First-principles data

Compound & Space group & Method & Result \\
\hline
Sc$_3$MgCo & P2$_1$/m & DFT (r2SCAN) & elastic constant (C46) 9.0 GPa \\
SnBiAs$_2$ & R3m & r2SCAN+rVV10 & reflectance (450 nm) 60 %; reflectance (550 nm) 55 %; reflectance (633 nm) 55 %; reflectance (650 nm) 56 % \\
FeCoNiIr & Pmmm & DFT (r2SCAN) & colour CIELAB (L*) 85; colour CIELAB (a*) 0.00; colour CIELAB (b*) 4; colour CIELAB (C*) 4 \\
CaYCo$_4$Ge$_4$ & P4/mmm & DFT (r2SCAN) & net magnetic moment 0.0 μB/atom \\
Rb$_2$KAsO$_4$ & I$\bar{4}$2m & DFT (r2SCAN) & formation energy -1.8 eV/atom \\
Ca3IrIn3Ge2 & P-62m & DFT (r2SCAN) & interband ε2 (0.5 eV) 9.5; interband ε2 (0.75 eV) 9.8; interband ε2 (1 eV) 21; interband ε2 (1.25 eV) 21; interband ε2 (1.5 eV) 22; interband ε2 (2 eV) 20 \\
K$_2$VBr$_4$F$_2$ & I4/mmm & r2SCAN+U+rVV10 & volume 26 Å³/atom \\
MnNb$_3$O$_6$ & C2/m & r2SCAN+U & mean Bader basin volume (Mn) 10.4 Å³; mean Bader basin volume (Nb) 12.0 Å³; mean Bader basin volume (O) 12.0 Å³ \\
Mn2CrAl & Fm-3m & DFT (r2SCAN) & mean Bader charge (Mn) -0.18 e; mean Bader charge (Cr) 0.11 e; mean Bader charge (Al) 0.25 e \\
HfAgIn$_2$ & P4/mmm & DFT (r2SCAN) & field gradient Vzz (In) -2.55 ×10²¹ V/m²; field gradient's asymmetry (In) 0.00; quadrupole coupling size (In) 47.6 MHz; highest NQR line (In) 7.93 MHz \\
Rb2NaNp3O12 & R-3m & DFT (r2SCAN) & electrons per atom (filled shells, Rb 4p) 6.0; band centre from the valence band top (filled shells, Rb 4p) -9.61 eV; electrons per atom (filled shells, Np 6d) 1.7; band centre from the valence band top (filled shells, Np 6d) -3.54 eV; electrons per atom (filled shells, Np 5f) 3.5; band centre from the valence band top (filled shells, Np 5f) -2.22 eV \\
Fe$_2$CoRh$_6$ & Fmmm & DFT (r2SCAN) & nearest neighbours (Fe–Rh) 2.56 Å; nearest neighbours (Co–Rh) 2.60 Å \\
Tb3AcS6 & P21/m & r2SCAN+rVV10 & volume 25 Å³/atom \\
Sr$_3$Ga$_8$Ti$_3$O$_{20}$ & P$\bar{1}$ & r2SCAN+U & bulk modulus 95 GPa \\
PdPt5Te12 & C2/m & r2SCAN+rVV10 & mean Bader charge (Pd) -0.15 e; mean Bader charge (Pt) -0.44 e; mean Bader charge (Te) 0.19 e \\
La$_2$GeS & R$\bar{3}$m & r2SCAN+rVV10 & interband ε2 (0.5 eV) 22; interband ε2 (0.75 eV) 18; interband ε2 (1 eV) 14; interband ε2 (1.25 eV) 13; interband ε2 (1.5 eV) 12; interband ε2 (2 eV) 7.8 \\
NaY$_2$TaO$_6$ & R3 & DFT (r2SCAN) & electron mass (in the ab plane) 6.0 m_e; electron mass (along c) 4.0 m_e \\
Sc$_2$ZrZn$_3$ & P$\bar{3}$m1 & DFT (r2SCAN) & bulk modulus 91 GPa \\
Y$_6$InSi$_2$Te$_3$ & C2/m & r2SCAN+rVV10 & plasma frequency 2.00 eV; rms Fermi velocity 3.65 ×10⁵ m/s; resistivity times mean free path 47.3 ×10⁻¹⁶ Ω m²; lowest plasma frequency 1.49 eV; highest plasma frequency 2.39 eV; resistivity times mean free path along best axis 33.3 ×10⁻¹⁶ Ω m² \\
MnFe$_7$ & I4/mmm & DFT (r2SCAN) & states at the Fermi level 0.66 per eV per atom \\
CrMnFe$_6$ & R$\bar{3}$m & DFT (r2SCAN) & width of hyperbolic range 0.00 eV; mean interband ε2 from 800 to 2500 nm 50 \\
K2(PF6)F2 & C2/m & hybrid DFT (HSE06) & theoretical band gap 4.4 eV \\
MgIrZnSi & P$\bar{3}$m1 & DFT (r2SCAN) & resistivity times mean free path along worst axis 541 ×10⁻¹⁶ Ω m² \\
ZrNi$_4$B$_4$ & P4$_2$/nmc & DFT (r2SCAN) & volume 9 Å³/atom \\